Calculated properties

## boron-doped amorphous silica (4 B per 15 Si, Si30B8O72 supercell), one N2 molecule, at one cell's bottleneck, in a ring of 8 Si, 2 B and 10 O atoms, centred 1.86 Å from the nearest atom of the undisturbed glass, closest contact N to O 2.54 Å
transition-state theory on r2SCAN+rVV10 results
remark: not checked against measurements; the glass is a bond-switching model; uncertain by an order of magnitude or more; a real film may be far more permeable
log₁₀ gas permeability in mol·m/(m²·s·Pa), that cell, dilute limit, 200 °C: -26.9
log₁₀ gas permeability in mol·m/(m²·s·Pa), that cell, dilute limit, 400 °C: -23.3
log₁₀ gas permeability in mol·m/(m²·s·Pa), that cell, dilute limit, 900 °C: -19.5

## single silicon adatom on a bare GaAs(110) surface
transition-state theory on rev-vdW-DF2 with r2SCAN+rVV10's prefactor results
remark: the same calculation in r2SCAN+rVV10 missed its lab check on barriers; the adatom is metastable, as it's lower once it enters or rearranges the surface
hop frequency per pathway in the second easiest direction at 25 °C: 0.0025 s⁻¹
hop frequency per pathway in the second easiest direction at 100 °C: 3.0 s⁻¹
hop frequency per pathway in the second easiest direction at 250 °C: 9500 s⁻¹
hop frequency per pathway in the second easiest direction at 400 °C: 830000 s⁻¹

## beta-gallium(III) oxide (C2/m), C-Ti pair (C_O–Ti_Ga), charge 0, spin 1/2, on the Ga site with 6 O at a mean 2.00 Å and the O site with 3 Ga at a mean 1.87 Å, about Cs symmetry, nucleus: O with 2 Ga at 1.85 to 2.00 Å and 1 Ti at 1.92 Å, 2.89 Å from the atom with the most spin, mean of 2 alike
DD-PBE0 on HSE06 geometries results
remark: this charge is never the stable one; the sign means little, as η is near 1
electric quadrupole interaction constant eQV_zz/h of O-17: 3.69 MHz

## clean InP(110), reaction AsH3(g) → AsH2* + H* (dissociative adsorption; AsH2 goes to the In atom and H to the P atom) at two top atoms that face each other across a trough (bare In and bare P), 1.47 nm² cell
HSE06-D3(BJ)//r2SCAN+rVV10 results
remark: r2SCAN+rVV10 missed its lab check on barriers
E(TS) − E(adsorbed reactants): 0.32 eV
transition-state energy relative to the separated reactants: -0.48 eV
reverse activation barrier E_a,r: 0.42 eV

## monoclinic HfO2(010) between Mo(110) electrodes with 5.6 more O per nm², Hf atom (bonded to 5 O at 1.99 to 2.41 Å and 1 Mo at 3.44 Å; 2.0 Å from the defect's centre; 2.6 Å into the monoclinic HfO2(010) from the electrode's outer plane) at an O vacancy (1.7 Å into the monoclinic HfO2(010) from the electrode's outer plane) in a stack
r2SCAN ΔSCF results
remark: atoms' shifts narrowly missed their lab check; one small model of the interface; without the defect, a final state screened by an electron from the metal, up to 1 eV under the poorly screened one; a final state screened by an electron from the metal, up to 1 eV under the poorly screened one; the frozen core made Hf's shifts 21% too large in test molecules
E_B(Hf 4f, with defect) − E_B(Hf 4f, same atom without defect): -0.15 eV

## the gas-phase abstraction Nb(CH3O)5 + O → Nb(CH3O)4(HCHO) + OH
PW6B95-D3(BJ)//ωB97X-D3(BJ) results
remark: the same calculation in ωB97M-V missed its lab check on activation energies
enthalpy of activation at 298 K (triplet pathway, from separated reactants): -44.8 kJ/mol

## hydroxylated anatase TiO2(001), with 4.7 terminal OH per nm², surface O atom (bonded to H and Ti, and to Mo of the adsorbate; 0.4 Å above the adsorbate-free surface's top heavy atom) beside the adsorbed product of the step O-H* + MoO2Cl2 → O-MoO2Cl* + HCl, coverage 0.78 per nm²
r2SCAN+rVV10 results
remark: the real surface's full reconstruction is left out; the product may have lower forms
O–H bond length: 0.96 Å
O–Ti bond length: 1.99 Å
d(O–Mo_ads): 2.07 Å

## gaseous CoCp(SMe2), name: (cyclopentadienyl)(dimethyl sulfide)cobalt
binary-encounter-Bethe (BEB) theory on Hartree-Fock orbitals with an ωB97M-V threshold results
remark: not checked against measurements
total electron-impact ionization cross section Q_ion(8 eV): 0.344 Å²
total electron-impact ionization cross section Q_ion(10 eV): 1.25 Å²
total electron-impact ionization cross section Q_ion(12 eV): 2.33 Å²
total electron-impact ionization cross section Q_ion(15 eV): 4.34 Å²
total electron-impact ionization cross section Q_ion(20 eV): 8.79 Å²
total electron-impact ionization cross section Q_ion(30 eV): 15.8 Å²

## Co(CH2CHCH2)(CO)3 + (CH3)3CNH2 → Co((CH3)3CNH)(CO)3 + CH3CHCH2 (protonolysis, gas phase)
PBE0-D3(BJ)//ωB97X-D3(BJ) results
remark: the same calculation in ωB97M-V missed its lab check on activation energies
298 K activation enthalpy for the singlet channel measured from the separated-reactant asymptote: 97.0 kJ/mol

## cubic titanium monocarbide (Fm-3m), vacancy-assisted Sb migration, substitutional on the C site, paired with V_C
optB86b-vdW on r2SCAN geometries results
remark: not checked against measurements; activation energies built on it missed their lab check
migration barrier in all three dimensions: 2.98 eV
E_saddle,max (solute hops) − E_min (solute–vacancy pair): 1.93 eV

## hydroxylated alpha-phase Al2O3 (0001) with 15.3 × 10¹⁴ bridging OH groups per cm², C atom (in C9H24N3Zr; bonded to 2 H, N and C; one of 3 alike) of the adsorbed product of the step O-H* + Zr(NEtMe)4 → O-Zr(NEtMe)3* + HNEtMe, coverage = 0.73/nm2
r2SCAN ΔSCF on r2SCAN+rVV10 geometries results
remark: its lab check passed, but had no case like this; the product may have lower forms
C 1s core-level binding energy (CLBE, from the surface's pre-adsorption vacuum level, aligned to one measured peak): 289.35 eV

## F diffusion along the coincidence interface of Cu(111) with Ru(0001), matched at 13:12 surface cells, rotated by 16.1°, Ru strained by -2.7% and -2.7%
RPBE results
remark: the same calculation in r2SCAN missed its lab check; an idealized interface
vacancy-mediated migration barrier of substitutional F on Cu sites along [-101], as an F–vacancy pair: 1.09 eV
vacancy-mediated migration barrier of substitutional F on Cu sites along [1-21], as an F–vacancy pair: 1.09 eV
F interstitial migration barrier along [-101]: 0.42 eV
F interstitial migration barrier along [1-21]: 0.42 eV

## Ge(111) with a single hydrogen atom chemisorbed on each first-layer germanium atom, etch step (*Ge)GeH3 + HF(g) → *GeH + GeH3F(g) (HF breaking the last Ge-Ge back bond), computational cell spanning 1.25 nm² in the surface plane
RPBE//r2SCAN+rVV10 results
remark: r2SCAN+rVV10 missed its lab check on barriers
E(TS) − E(adsorbed reactants): 1.76 eV
transition-state energy relative to the separated reactants: 1.75 eV
backward activation energy E_a,b (adsorbed products as reference): 1.69 eV

## hydroxylated monoclinic HfO2(001), with 7.6 bridging OH per nm², then modified (added HF: 0.9 per nm²), recoil ejection of HfF from the surface, kick along the outward normal to the group HfF as a whole, which has 6 Hf-O bonds to the surface and whose Hf lies 1.90 Å below the highest atom, 1.06 nm² cell at 0 K, one trajectory after a recoil of 18.02 eV, the departing fragment being the kicked atoms with any ligands that hung on them, less any that have broken away
r2SCAN molecular dynamics results
remark: may be off, as the trajectory didn't conserve energy well
local magnetic moment of the ejected fragment (atomic spheres) at 276.21 fs: 0.00 Bohr magnetons

## amorphous Ga-Zn oxide (Ga:Zn = 2:1), O atom (bonded to 3 Ga at 1.81 to 1.96 Å), defect-free, quenched sample 7
r²SCAN results
remark: such values missed their lab check; a learned potential made the glass
¹⁷O QCC (C_Q): 5.09 MHz
quadrupole asymmetry parameter η: 0.68

## α-cristobalite SiO2(101) surface with 4.9 single silanol groups per nm², band of the bend of OH bonded to Si (mixed with the motion of the slab's own bonds; Si-O stretch of OH bonded to Si; the lower in wavenumber of 2 such; 2 modes per cell) at the reacting site before the step O-HfCl3* + N2H4 → O-HfCl2(NHNH2)* + HCl (earlier: HfCl4 binds at O-H and loses Cl as HCl), cell covering 1.6 square nanometres
r2SCAN+rVV10 results
remark: such values missed their lab check in r2SCAN+rVV10; less sure, as it couples to atoms that were held
lower end of the band's harmonic frequency range: 858 cm-1
harmonic wavenumber of the highest mode in the band: 875 cm-1
harmonic wavenumber for polarization perpendicular to the surface: 874 cm-1
harmonic frequency for in-plane polarization: 861 cm-1